DFT results

We ran a collision-limit estimate on PBE0-D3(BJ) on the gas-phase reaction Hf(NMe2)(OH)3 → Hf(OH)3 + NMe2 (remark: not checked against measurements) and found that its upper bound on log10(k∞/s⁻¹) at 200 °C is -21.0, its upper bound on log10(k∞/s⁻¹) at 300 °C is -14.1 and its upper bound on log10(k∞/s⁻¹) at 400 °C is -9.3.
We ran a collision-limit estimate on ωB97M-V//PBE0-D3(BJ) on the gas-phase reaction In(OEt)3 → In(OEt)2 + OEt (remark: not checked against measurements) and found that its upper bound on log10(k∞/s⁻¹) at 200 °C is -11.6, its upper bound on log10(k∞/s⁻¹) at 300 °C is -6.0 and its upper bound on log10(k∞/s⁻¹) at 400 °C is -2.1.
We ran a collision-limit estimate on ωB97M(2)//PBE0-D3(BJ) on the gas-phase reaction NbF4(NHtBu) → NbF4 + NHtBu (remark: not checked against measurements) and found that its upper bound on log10(k∞/s⁻¹) at 200 °C is -16.7, its upper bound on log10(k∞/s⁻¹) at 300 °C is -10.2 and its upper bound on log10(k∞/s⁻¹) at 400 °C is -5.7.
When the gas-phase reaction GeH3(NHtBu) → GeH3 + NHtBu is calculated with a collision-limit estimate on PBE0-D3(BJ) (remark: not checked against measurements), the upper bound on log10(k∞/s⁻¹) at 200 °C is -15.4, the upper bound on log10(k∞/s⁻¹) at 300 °C is -9.4 and the upper bound on log10(k∞/s⁻¹) at 400 °C is -5.2.
We ran a collision-limit estimate on PBE0-D3(BJ) on the gas-phase reaction BCl2(NEtMe) → BCl2 + NEtMe (remark: not checked against measurements) and found that its upper bound on log10(k∞/s⁻¹) at 200 °C is -35.6, its upper bound on log10(k∞/s⁻¹) at 300 °C is -25.9 and its upper bound on log10(k∞/s⁻¹) at 400 °C is -19.2.
When the gas-phase reaction Nb(NtBu)H3 → Nb(NtBu)H2 + H is calculated with a collision-limit estimate on PBE0-D3(BJ) (remark: not checked against measurements), the upper bound on log10(k∞/s⁻¹) at 200 °C is -14.5, the upper bound on log10(k∞/s⁻¹) at 300 °C is -8.9 and the upper bound on log10(k∞/s⁻¹) at 400 °C is -5.0.
When the gas-phase reaction SbMe2 → SbMe + Me is calculated with a collision-limit estimate on ωB97M(2)//PBE0-D3(BJ) (remark: not checked against measurements), the upper bound on log10(k∞/s⁻¹) at 200 °C is -7.9, the upper bound on log10(k∞/s⁻¹) at 300 °C is -3.5 and the upper bound on log10(k∞/s⁻¹) at 400 °C is -0.5.
When the gas-phase reaction BCpMe2 → BMe2 + Cp is calculated with a collision-limit estimate on CCSD(T)//PBE0-D3(BJ) (remark: not checked against measurements), the upper bound on log10(k∞/s⁻¹) at 200 °C is -19.9, the upper bound on log10(k∞/s⁻¹) at 300 °C is -12.9 and the upper bound on log10(k∞/s⁻¹) at 400 °C is -8.1.
We ran a collision-limit estimate on ωB97M(2)//PBE0-D3(BJ) on the gas-phase reaction Sn(acnac)2 → Sn(acnac) + acnac (acnac: 4-methylamino-3-penten-2-onato) (remark: not checked against measurements) and found that its upper bound on log10(k∞/s⁻¹) at 200 °C is -14.9, its upper bound on log10(k∞/s⁻¹) at 300 °C is -8.6 and its upper bound on log10(k∞/s⁻¹) at 400 °C is -4.1.
When the gas-phase reaction Hf(vinyl)(OMe)3 → Hf(OMe)3 + vinyl is calculated with a collision-limit estimate on ωB97M-V//PBE0-D3(BJ) (remark: not checked against measurements), the upper bound on log10(k∞/s⁻¹) at 200 °C is -19.2, the upper bound on log10(k∞/s⁻¹) at 300 °C is -12.2 and the upper bound on log10(k∞/s⁻¹) at 400 °C is -7.3.
We ran a collision-limit estimate on PBE0-D3(BJ) on the gas-phase reaction Mo(CO)5(thf) → Mo(CO)5 + THF (thf: tetrahydrofuran) (remark: not checked against measurements) and found that its upper bound on log10(k∞/s⁻¹) at 200 °C is 7.1, its upper bound on log10(k∞/s⁻¹) at 300 °C is 9.1 and its upper bound on log10(k∞/s⁻¹) at 400 °C is 10.5.
We ran a collision-limit estimate on r²SCAN-D4//PBE0-D3(BJ) on the gas-phase reaction AlCl2(NEtMe) → AlCl(NEtMe) + Cl (remark: not checked against measurements) and found that its upper bound on log10(k∞/s⁻¹) at 200 °C is -36.7, its upper bound on log10(k∞/s⁻¹) at 300 °C is -27.4 and its upper bound on log10(k∞/s⁻¹) at 400 °C is -20.8.
We ran a collision-limit estimate on CCSD(T)//PBE0-D3(BJ) on the gas-phase reaction InMe2(acac) → InMe2 + acac (acac: acetylacetonato) (remark: not checked against measurements) and found that its upper bound on log10(k∞/s⁻¹) at 200 °C is -23.7, its upper bound on log10(k∞/s⁻¹) at 300 °C is -15.9 and its upper bound on log10(k∞/s⁻¹) at 400 °C is -10.5.
When the gas-phase reaction [Bi(OH)3]2 → 2 Bi(OH)3 is calculated with a collision-limit estimate on CCSD(T)//PBE0-D3(BJ) (remark: not checked against measurements), the upper bound on log10(k∞/s⁻¹) at 200 °C is 9.4, the upper bound on log10(k∞/s⁻¹) at 300 °C is 11.1 and the upper bound on log10(k∞/s⁻¹) at 400 °C is 12.3.
We ran a collision-limit estimate on ωB97M(2)//PBE0-D3(BJ) on the gas-phase reaction WI → W + I (remark: not checked against measurements; a ground state's spin is unsure) and found that its upper bound on log10(k∞/s⁻¹) at 200 °C is -17.8, its upper bound on log10(k∞/s⁻¹) at 300 °C is -12.2 and its upper bound on log10(k∞/s⁻¹) at 400 °C is -8.3.
We ran a collision-limit estimate on ωB97M(2)//PBE0-D3(BJ) on the gas-phase reaction Bi(iPr)3 → Bi(iPr)2 + iPr (remark: not checked against measurements) and found that its upper bound on log10(k∞/s⁻¹) at 200 °C is -1.0, its upper bound on log10(k∞/s⁻¹) at 300 °C is 2.7 and its upper bound on log10(k∞/s⁻¹) at 400 °C is 5.3.
When the gas-phase reaction [AlH2Et]2 → 2 AlH2Et is calculated with a collision-limit estimate on ωB97M-V//PBE0-D3(BJ) (remark: not checked against measurements), the upper bound on log10(k∞/s⁻¹) at 200 °C is 3.9, the upper bound on log10(k∞/s⁻¹) at 300 °C is 6.7 and the upper bound on log10(k∞/s⁻¹) at 400 °C is 8.7.
When the gas-phase reaction Se(iPr)Cl → SeCl + iPr is calculated with a collision-limit estimate on ωB97M(2)//PBE0-D3(BJ) (remark: not checked against measurements), the upper bound on log10(k∞/s⁻¹) at 200 °C is -9.7, the upper bound on log10(k∞/s⁻¹) at 300 °C is -4.7 and the upper bound on log10(k∞/s⁻¹) at 400 °C is -1.2.
When the gas-phase reaction W(PF3)6 → W(PF3)5 + PF3 is calculated with a collision-limit estimate on PBE0-D3(BJ) (remark: not checked against measurements), the upper bound on log10(k∞/s⁻¹) at 200 °C is -2.9, the upper bound on log10(k∞/s⁻¹) at 300 °C is 1.3 and the upper bound on log10(k∞/s⁻¹) at 400 °C is 4.2.
When the gas-phase reaction Sn(SiH3)Cl3 → SnCl3 + SiH3 is calculated with a collision-limit estimate on ωB97M(2)//PBE0-D3(BJ) (remark: not checked against measurements), the upper bound on log10(k∞/s⁻¹) at 200 °C is -11.9, the upper bound on log10(k∞/s⁻¹) at 300 °C is -6.6 and the upper bound on log10(k∞/s⁻¹) at 400 °C is -2.8.
When the gas-phase reaction ScI → Sc + I is calculated with a collision-limit estimate on CCSD(T)//PBE0-D3(BJ) (remark: not checked against measurements; a ground state's spin is unsure; the program warned about an electronic state), the upper bound on log10(k∞/s⁻¹) at 200 °C is -16.5, the upper bound on log10(k∞/s⁻¹) at 300 °C is -11.0 and the upper bound on log10(k∞/s⁻¹) at 400 °C is -7.1.
We ran a collision-limit estimate on PBE0-D3(BJ) on the gas-phase reaction BiCl2(NHtBu) → BiCl2 + NHtBu (remark: not checked against measurements) and found that its upper bound on log10(k∞/s⁻¹) at 200 °C is -3.6, its upper bound on log10(k∞/s⁻¹) at 300 °C is 0.5 and its upper bound on log10(k∞/s⁻¹) at 400 °C is 3.4.
We ran a collision-limit estimate on CCSD(T)//PBE0-D3(BJ) on the gas-phase reaction [GaH2F]2 → 2 GaH2F (remark: not checked against measurements) and found that its upper bound on log10(k∞/s⁻¹) at 200 °C is 0.3, its upper bound on log10(k∞/s⁻¹) at 300 °C is 3.4 and its upper bound on log10(k∞/s⁻¹) at 400 °C is 5.6.
We ran a collision-limit estimate on ωB97M-V//PBE0-D3(BJ) on the gas-phase reaction Co(allyl)(CO)3 → Co(CO)3 + allyl (remark: not checked against measurements; unsure, as CCSD(T) disagrees) and found that its upper bound on log10(k∞/s⁻¹) at 200 °C is -3.0, its upper bound on log10(k∞/s⁻¹) at 300 °C is 1.0 and its upper bound on log10(k∞/s⁻¹) at 400 °C is 3.8.
We ran a collision-limit estimate on ωB97M-V//PBE0-D3(BJ) on the gas-phase reaction TiF2Cl2 → TiF2Cl + Cl (remark: not checked against measurements) and found that its upper bound on log10(k∞/s⁻¹) at 200 °C is -23.3, its upper bound on log10(k∞/s⁻¹) at 300 °C is -16.2 and its upper bound on log10(k∞/s⁻¹) at 400 °C is -11.3.
We ran a collision-limit estimate on ωB97M-V//PBE0-D3(BJ) on the gas-phase reaction Cu(hfac)(C2Me2) → Cu(hfac) + butyne (C2Me2: 2-butyne, butyne: 2-butyne, hfac: hexafluoroacetylacetonato) (remark: not checked against measurements) and found that its upper bound on log10(k∞/s⁻¹) at 200 °C is 1.1, its upper bound on log10(k∞/s⁻¹) at 300 °C is 4.2 and its upper bound on log10(k∞/s⁻¹) at 400 °C is 6.3.
We ran a collision-limit estimate on ωB97M(2)//PBE0-D3(BJ) on the gas-phase reaction WF6(NH2Me) → WF6 + MeNH2 (remark: not checked against measurements) and found that its upper bound on log10(k∞/s⁻¹) at 200 °C is 11.2 and its upper bound on log10(k∞/s⁻¹) at 300 °C is 12.4.
When the gas-phase reaction GaMe2(NC4H8) → GaMe2 + NC4H8 (NC4H8: pyrrolidino) is calculated with a collision-limit estimate on CCSD(T)//PBE0-D3(BJ) (remark: not checked against measurements), the upper bound on log10(k∞/s⁻¹) at 200 °C is -18.4, the upper bound on log10(k∞/s⁻¹) at 300 °C is -11.8 and the upper bound on log10(k∞/s⁻¹) at 400 °C is -7.1.
When the gas-phase reaction P(CF3)Cl2 → PCl2 + CF3 is calculated with a collision-limit estimate on ωB97M-V//PBE0-D3(BJ) (remark: not checked against measurements), the upper bound on log10(k∞/s⁻¹) at 200 °C is -10.9, the upper bound on log10(k∞/s⁻¹) at 300 °C is -5.7 and the upper bound on log10(k∞/s⁻¹) at 400 °C is -2.0.
We ran a collision-limit estimate on PBE0-D3(BJ) on the gas-phase reaction [RhCl(cod)]2 → 2 RhCl(cod) (cod: 1,5-cyclooctadiene) (remark: not checked against measurements) and found that its upper bound on log10(k∞/s⁻¹) at 200 °C is -4.2, its upper bound on log10(k∞/s⁻¹) at 300 °C is 0.1 and its upper bound on log10(k∞/s⁻¹) at 400 °C is 3.2.
We ran a collision-limit estimate on CCSD(T)//PBE0-D3(BJ) on the gas-phase reaction AlMe2(CH2SiMe3) → AlMe2 + CH2SiMe3 (remark: not checked against measurements) and found that its upper bound on log10(k∞/s⁻¹) at 200 °C is -19.1, its upper bound on log10(k∞/s⁻¹) at 300 °C is -12.3 and its upper bound on log10(k∞/s⁻¹) at 400 °C is -7.5.
We ran a collision-limit estimate on ωB97M(2)//PBE0-D3(BJ) on the gas-phase reaction [AlCl2(NEtMe)]2 → 2 AlCl2(NEtMe) (remark: not checked against measurements) and found that its upper bound on log10(k∞/s⁻¹) at 200 °C is -9.1, its upper bound on log10(k∞/s⁻¹) at 300 °C is -3.8 and its upper bound on log10(k∞/s⁻¹) at 400 °C is -0.1.